Simulation summary

At the DFT (PBE) level, Sn at the Mo position in MoRuN$_{2}$ [No. 194] (25% Sn doping) shows a mean distance from the doped site to its 6 nearest neighbours of 2.708 Å and a change in volume per atom of 8.171 %.

At the DFT (PBE) level, Si at the Bi position in rhombohedral bismuth iron oxide (1 out of 6) shows a mean distance from the doped site to its 6 nearest neighbours of 1.862 Å and a change in volume per atom of -4.326 %.

According to DFT (r2SCAN), Bi at the Sn position in Cd$_{3}$SnTe$_{4}$ [No. 123] (1 out of 4) (remark: doubtful: the cell's symmetry or starting geometry may have kept it from a lower structure) has a mean distance from the doped site to its 6 nearest neighbours of 3.111 Å.

At the DFT (r2SCAN) level, Sb at the Ta position (site 3 of 3) in TaMoCN [No. 156] (16.7% Sb doping) (remark: doubtful: the result may have an error that comes from the set-up or the analysis) shows a mean distance from the doped site to its 6 nearest neighbours of 2.665 Å.

At the DFT (PBEsol) level, Au substituting for Zn in ZnN2O6 [Pa-3] (1 in 4) shows a mean distance from the doped site to its 6 nearest neighbours of 2.341 Å and a change in volume per atom of 3.051 %.

At the DFT (PBE) level, Ti at the Bi position in Li$_{2}$NbBiO$_{6}$ [No. 148] (1 out of 4) shows a mean distance from the doped site to its 6 nearest neighbours of 2.013 Å and a change in volume per atom of -2.678 %.